DFT results

With HSE06@PBE, we obtain for molybdomenite (lead selenite) (+0.8% biaxial strain in the (001) plane) a calculated smallest direct gap of 3.879 eV. As measured, unstrained PbSeO3 (P21/m) has a band gap of 3.17 eV.
Calculations on wurtzite gallium antimonide (-1% biaxial strain in the (0001) plane) with vdW-DF-C09 yield an energy relative to the unstrained cell of 2.301 meV/atom and a mean in-plane stress, positive in tension of -1.238 GPa.
Calculations on Ni2Ge in P63/mmc (at 15 GPa) with DFT (LDA) yield a density of states within about 0.2 eV of the Fermi level of 0.582 states/eV per atom.
Calculations on rhombohedral In8PAs7 in R3 (+1.5% uniaxial strain along [1-100]) with DFT-PBE yield a lattice constant a of 10.74 Å, a lattice constant c of 13.01 Å, a density of 5.701 g/cm³, a mean distance to the nearest neighbour of 2.640 Å, a shortest distance from As to its first shell of neighbours of 2.649 Å and a longest distance from As to its first shell of neighbours of 2.750 Å.